## an N vacancy near the interface of Si3N4 on the polar faces of Al0.25Ga0.75N, 3.9 Å into the Al0.25Ga0.75N from interface 1, the metal face, (0001), of Al0.25Ga0.75N against Si3N4, total charge +2, reaction: H in the N vacancy → the vacancy + H on a nearby anion
HSE06 + transition-state theory with a kT/h prefactor results
remark: one path at one site in one model; the products have a lower arrangement; not checked against measurements
decadic logarithm of the ZPVE-corrected rate constant of the reverse reaction in s⁻¹ at 125 °C: 4.0
decadic logarithm of the ZPVE-corrected rate constant of the reverse reaction in s⁻¹ at 400 °C: 7.9

## an O vacancy near the interface of HfO2/SiO2 on Si(001), 0.3 Å into the Si from interface 1, the upper (001) face of Si against SiO2, total charge +1, reaction: Si-H-Si → Si-Si + H on a nearby anion
HISS + transition-state theory with a kT/h prefactor results
remark: one path at one site in one model; the products have a lower arrangement; not checked against measurements
decadic logarithm of the ZPVE-corrected rate constant of the reverse reaction in s⁻¹ at 125 °C: -4.9
decadic logarithm of the ZPVE-corrected rate constant of the reverse reaction in s⁻¹ at 400 °C: 2.6

## Si dangling orbital (•Si≡Ge2O) in the near-interface region of HfO₂/SiO₂ on (001)-oriented Si₀.₇₅Ge₀.₂₅ strained to the Si lattice, 0.4 Å into the Si0.75Ge0.25 from interface 4, the lower (001) face of Si0.75Ge0.25 against SiO2, total charge 0, reaction: Si-H + HF → Si-F + H2
r²SCAN+rVV10 + transition-state theory with a kT/h prefactor results
remark: one path at one site in one model; the products have a lower arrangement; not checked against measurements
decadic logarithm of the ZPVE-corrected rate constant of the reverse reaction in s⁻¹ at 125 °C: -18.4
decadic logarithm of the ZPVE-corrected rate constant of the reverse reaction in s⁻¹ at 400 °C: -5.4

## dangling bond on a silicon atom with two Si and one O nearest neighbors, in the vicinity of the HfO₂/Si(001) interface, 0.4 Å into the Si from interface 1, the upper (001) face of Si against HfO2, total charge 0, reaction: Si• + H2O → Si-OH + H
HISS + transition-state theory with a kT/h prefactor results
remark: one path at one site in one model; the released atom ends up bonded, not free; an end point may not be fully relaxed; more than one step, with one saddle converged; not checked against measurements
decadic logarithm of the ZPVE-corrected rate constant of the reverse reaction in s⁻¹ at 125 °C: 1.4
decadic logarithm of the ZPVE-corrected rate constant of the reverse reaction in s⁻¹ at 400 °C: 6.3

## a regular O atom near the interface of amorphous HfO2 on amorphous InGa3Zn2O8, 0.1 Å into the amorphous HfO2 from interface 2, total charge +1, reaction: O-H → H on another O, sought towards the channel's middle
HSE06 + transition-state theory with a kT/h prefactor results
remark: one path at one site in one model; not checked against measurements
decadic logarithm of the ZPVE-corrected rate constant of the reverse reaction in s⁻¹ at 125 °C: 7.5
decadic logarithm of the ZPVE-corrected rate constant of the reverse reaction in s⁻¹ at 400 °C: 9.9

## O vacancy near the monoclinic-HfO₂(001)/amorphous-SiO₂ interface, 6.0 Å into the amorphous SiO2 from interface 1, total charge 0, reaction: Si-Si + H2 → Si-H + H-Si
HISS + transition-state theory with a kT/h prefactor results
remark: one path at one site in one model; an end point may not be fully relaxed; not checked against measurements
decadic logarithm of the ZPVE-corrected rate constant of the reverse reaction in s⁻¹ at 125 °C: -20.3
decadic logarithm of the ZPVE-corrected rate constant of the reverse reaction in s⁻¹ at 400 °C: -6.5

## an O vacancy near the interface of Al2O3 on cation-terminated In0.5Ga0.5As(001), 0.1 Å into the In0.5Ga0.5As from interface 1, the upper cation-terminated (001) face of In0.5Ga0.5As against Al2O3, total charge 0, reaction: the O vacancy + H2 → 2 H on its cations
r²SCAN+rVV10 + transition-state theory with a kT/h prefactor results
remark: one path at one site in one model; an end point may not be fully relaxed; the path dips below its end; not checked against measurements
decadic logarithm of the ZPVE-corrected rate constant of the reverse reaction in s⁻¹ at 125 °C: 3.5
decadic logarithm of the ZPVE-corrected rate constant of the reverse reaction in s⁻¹ at 400 °C: 7.6

## an O vacancy near the interface of amorphous Al2O3 on amorphous InGa3Zn2O8, 0.8 Å into the amorphous InGa3Zn2O8 from interface 2, total charge +2, reaction: H in the O vacancy + H on a nearby anion → the vacancy + H2
r²SCAN + transition-state theory with a kT/h prefactor results
remark: one path at one site in one model; not checked against measurements
decadic logarithm of the ZPVE-corrected rate constant of the reverse reaction in s⁻¹ at 125 °C: -0.9
decadic logarithm of the ZPVE-corrected rate constant of the reverse reaction in s⁻¹ at 400 °C: 4.9

## ordinary oxygen site in the vicinity of the interface of amorphous HfO₂ on amorphous In₂O₃, 1.0 Å into the amorphous HfO2 from interface 1, total charge +1, reaction: O-H → H on another O, sought towards the channel's middle
HISS + transition-state theory with a kT/h prefactor results
remark: one path at one site in one model; not checked against measurements
decadic logarithm of the ZPVE-corrected rate constant of the reverse reaction in s⁻¹ at 125 °C: 5.8
decadic logarithm of the ZPVE-corrected rate constant of the reverse reaction in s⁻¹ at 400 °C: 9.0

## unsaturated Ge bond with Ge_2Si back-bonds near the SiO₂/Si₀.₂₅Ge₀.₇₅(001) interface, Si₀.₂₅Ge₀.₇₅ being strain-free, 0.5 Å into the Si0.25Ge0.75 from interface 2, total charge 0, reaction: Ge• + H2 → Ge-H + H
r²SCAN + transition-state theory with a kT/h prefactor results
remark: one path at one site in one model; the released atom ends up bonded, not free; the same calculation in HSE06 missed its lab check
decadic logarithm of the ZPVE-corrected rate constant of the reverse reaction in s⁻¹ at 125 °C: 2.4
decadic logarithm of the ZPVE-corrected rate constant of the reverse reaction in s⁻¹ at 400 °C: 6.9

## SiO2 on Si0.75Ge0.25(001) strained to Si, Si dangling bond (backed by two Si and one Ge, a centre of the Pb family) near the interface, 0.9 Å into the Si0.75Ge0.25 from interface 1, total charge 0, reaction: Si• + NH3 → Si-NH2 + H
r²SCAN+rVV10 + transition-state theory with a kT/h prefactor results
remark: one path at one site in one model; the bonds that change differ from those named; the released atom ends up bonded, not free; may include a change elsewhere in the stack; the products have a lower arrangement; not checked against measurements
decadic logarithm of the ZPVE-corrected rate constant of the reverse reaction in s⁻¹ at 125 °C: 7.3
decadic logarithm of the ZPVE-corrected rate constant of the reverse reaction in s⁻¹ at 400 °C: 9.8

## an O vacancy near the interface of amorphous SiO2 on amorphous InGaZnO4 (model 2), 1.3 Å into the amorphous InGaZnO4 from interface 2, total charge +1, reaction: H in the O vacancy → the vacancy + H on a nearby anion
HISS + transition-state theory with a kT/h prefactor results
remark: one path at one site in one model; the products have a lower arrangement; not checked against measurements
decadic logarithm of the ZPVE-corrected rate constant of the reverse reaction in s⁻¹ at 125 °C: 6.5
decadic logarithm of the ZPVE-corrected rate constant of the reverse reaction in s⁻¹ at 400 °C: 9.3

## an N vacancy near the interface of Al2O3 on GaN(0001), 6.2 Å into the GaN from interface 2, the N face, (000-1), of GaN against Al2O3, total charge +1, reaction: the N vacancy + H2 → 2 H on its cations
r²SCAN + transition-state theory with a kT/h prefactor results
remark: one path at one site in one model; not checked against measurements
decadic logarithm of the ZPVE-corrected rate constant of the reverse reaction in s⁻¹ at 125 °C: -12.6
decadic logarithm of the ZPVE-corrected rate constant of the reverse reaction in s⁻¹ at 400 °C: -1.9

## SiO₂ layer on Si(001), Si dangling bond (backed by three Si, a centre of the Pb family) near the interface, 0.9 Å into the Si from interface 1, total charge +1, reaction: Si-H + H on an anion → bare Si + H2
HISS + transition-state theory with a kT/h prefactor results
remark: one path at one site in one model; the H2 is bound to the site; may include a change elsewhere in the stack; the same calculation in HSE06 missed its lab check
decadic logarithm of the ZPVE-corrected rate constant of the reverse reaction in s⁻¹ at 125 °C: 5.9
decadic logarithm of the ZPVE-corrected rate constant of the reverse reaction in s⁻¹ at 400 °C: 9.0

## near-interface Si dangling bond with three C back-bonds at SiO₂ on both polar faces of 4H-SiC, in model 3, 0.6 Å into the 4H-SiC from interface 1, the Si face, (0001), of 4H-SiC against SiO2, total charge 0, reaction: Si• + H2 → Si-H + H
r²SCAN+rVV10 + transition-state theory with a kT/h prefactor results
remark: one path at one site in one model; the released atom ends up bonded, not free; the same calculation in HSE06 missed its lab check
decadic logarithm of the ZPVE-corrected rate constant of the reverse reaction in s⁻¹ at 125 °C: -11.9
decadic logarithm of the ZPVE-corrected rate constant of the reverse reaction in s⁻¹ at 400 °C: -1.5

## a regular O atom near the interface of amorphous Al2O3 on amorphous In3GaZn2O8, 0.4 Å into the amorphous Al2O3 from interface 1, total charge +1, reaction: O-H → H on another O, sought towards the channel's middle
HSE06 + transition-state theory with a kT/h prefactor results
remark: one path at one site in one model; may include a change elsewhere in the stack; not checked against measurements
decadic logarithm of the ZPVE-corrected rate constant of the reverse reaction in s⁻¹ at 125 °C: 1.4
decadic logarithm of the ZPVE-corrected rate constant of the reverse reaction in s⁻¹ at 400 °C: 6.3

## Si₃N₄/Si(001) interface with a nearby nitrogen vacancy, 0.1 Å into the Si from interface 1, total charge +2, reaction: H in the N vacancy → the vacancy + H on a nearby anion
r²SCAN + transition-state theory with a kT/h prefactor results
remark: one path at one site in one model; the products have a lower arrangement; not checked against measurements
decadic logarithm of the ZPVE-corrected rate constant of the reverse reaction in s⁻¹ at 125 °C: 0.1
decadic logarithm of the ZPVE-corrected rate constant of the reverse reaction in s⁻¹ at 400 °C: 5.6

## near-interfacial V_O in an amorphous HfO₂/In₃GaZn₂O₈ bilayer, both layers amorphous, 2.9 Å into the amorphous In3GaZn2O8 from interface 1, total charge +1, reaction: H in the O vacancy → the vacancy + H on a nearby anion
r²SCAN + transition-state theory with a kT/h prefactor results
remark: one path at one site in one model; the products have a lower arrangement; not checked against measurements
decadic logarithm of the ZPVE-corrected rate constant of the reverse reaction in s⁻¹ at 125 °C: 5.5
decadic logarithm of the ZPVE-corrected rate constant of the reverse reaction in s⁻¹ at 400 °C: 8.7

## near-interfacial V_O in an amorphous HfO₂/InGaZnO₄ bilayer, both layers amorphous, 6.7 Å into the amorphous InGaZnO4 from interface 2, total charge 0, reaction: the O vacancy + H2 → 2 H on its cations
r²SCAN+rVV10 + transition-state theory with a kT/h prefactor results
remark: one path at one site in one model; may include a change elsewhere in the stack; the products have a lower arrangement; not checked against measurements
decadic logarithm of the ZPVE-corrected rate constant of the reverse reaction in s⁻¹ at 125 °C: -0.1
decadic logarithm of the ZPVE-corrected rate constant of the reverse reaction in s⁻¹ at 400 °C: 5.5

## Si₂Ge≡Ge• centre near the SiO₂/relaxed Si₀.₅Ge₀.₅(001) interface, 0.5 Å into the Si0.5Ge0.5 from interface 2, total charge 0, reaction: Ge• + H2 → Ge-H + H
r²SCAN+rVV10 + transition-state theory with a kT/h prefactor results
remark: one path at one site in one model; the released atom ends up bonded, not free; the same calculation in HSE06 missed its lab check
decadic logarithm of the ZPVE-corrected rate constant of the reverse reaction in s⁻¹ at 125 °C: 2.5
decadic logarithm of the ZPVE-corrected rate constant of the reverse reaction in s⁻¹ at 400 °C: 7.0

## ordinary oxygen site in the vicinity of the interface of amorphous Al₂O₃ on amorphous InGaZnO₄, 5.1 Å into the amorphous Al2O3 from interface 2, total charge +1, reaction: O-H → H on another O, sought towards the channel's middle
HISS + transition-state theory with a kT/h prefactor results
remark: one path at one site in one model; not checked against measurements
decadic logarithm of the ZPVE-corrected rate constant of the reverse reaction in s⁻¹ at 125 °C: -1.2
decadic logarithm of the ZPVE-corrected rate constant of the reverse reaction in s⁻¹ at 400 °C: 4.8

## GeO₂/Ge(001) interface with a nearby oxygen vacancy, 0.6 Å into the amorphous GeO2 from interface 1, total charge 0, reaction: Ge-Ge + HF → Ge-F + H-Ge
HSE06 + transition-state theory with a kT/h prefactor results
remark: one path at one site in one model; the bonds that change differ from those named; may include a change elsewhere in the stack; the products have a lower arrangement; not checked against measurements
decadic logarithm of the ZPVE-corrected rate constant of the reverse reaction in s⁻¹ at 125 °C: -9.1
decadic logarithm of the ZPVE-corrected rate constant of the reverse reaction in s⁻¹ at 400 °C: 0.1

## Si₄O₅N₂ layer on Si(001), Si dangling bond (backed by three Si, a model of the Pb1 centre) near the interface, 1.0 Å into the Si from interface 2, total charge 0, reaction: Si• + H2O → Si-OH + H
RPBE + transition-state theory with a kT/h prefactor results
remark: one path at one site in one model; the bonds that change differ from those named; the released atom ends up bonded, not free; not checked against measurements
decadic logarithm of the ZPVE-corrected rate constant of the reverse reaction in s⁻¹ at 125 °C: 9.1
decadic logarithm of the ZPVE-corrected rate constant of the reverse reaction in s⁻¹ at 400 °C: 10.9

## unsaturated bond on a Si atom bonded to three other Si atoms, close to the interface of Si₂N₂O on Si(001), 1.0 Å into the Si from interface 2, total charge +1, reaction: Si-H + H in a bond of the channel → bare Si + H2
r²SCAN + transition-state theory with a kT/h prefactor results
remark: one path at one site in one model; the H2 is bound to the site; the same calculation in HSE06 missed its lab check
decadic logarithm of the ZPVE-corrected rate constant of the reverse reaction in s⁻¹ at 125 °C: 10.7
decadic logarithm of the ZPVE-corrected rate constant of the reverse reaction in s⁻¹ at 400 °C: 11.8

## regular Si-O bond near the interface of SiO2 on the polar faces of GaN, 1.3 Å into the amorphous SiO2 from interface 1, the Ga face, (0001), of GaN against SiO2, total charge 0, reaction: Si-O + H2O → Si-OH + H-O
RPBE + transition-state theory with a kT/h prefactor results
remark: one path at one site in one model; an end point may not be fully relaxed; more than one step, with one saddle converged; the products have a lower arrangement; not checked against measurements
decadic logarithm of the ZPVE-corrected rate constant of the reverse reaction in s⁻¹ at 125 °C: -12.4
decadic logarithm of the ZPVE-corrected rate constant of the reverse reaction in s⁻¹ at 400 °C: -1.8

## an O vacancy near the interface of amorphous HfO2 on amorphous InGaZn4O7, 0.6 Å into the amorphous InGaZn4O7 from interface 1, total charge 0, reaction: the O vacancy + H2 → 2 H on its cations
HSE06 + transition-state theory with a kT/h prefactor results
remark: one path at one site in one model; the H2 is bound to the site; the products have a lower arrangement; not checked against measurements
decadic logarithm of the ZPVE-corrected rate constant of the reverse reaction in s⁻¹ at 125 °C: -4.0
decadic logarithm of the ZPVE-corrected rate constant of the reverse reaction in s⁻¹ at 400 °C: 3.1

## a Si dangling bond (backed by three Si) near the interface of Al2O3 on Si(001), 0.9 Å into the Si from interface 1, the upper (001) face of Si against Al2O3, total charge 0, reaction: Si• + H2O → Si-OH + H
HSE06 + transition-state theory with a kT/h prefactor results
remark: one path at one site in one model; the bonds that change differ from those named; the released atom ends up bonded, not free; not checked against measurements
decadic logarithm of the ZPVE-corrected rate constant of the reverse reaction in s⁻¹ at 125 °C: -8.6
decadic logarithm of the ZPVE-corrected rate constant of the reverse reaction in s⁻¹ at 400 °C: 0.4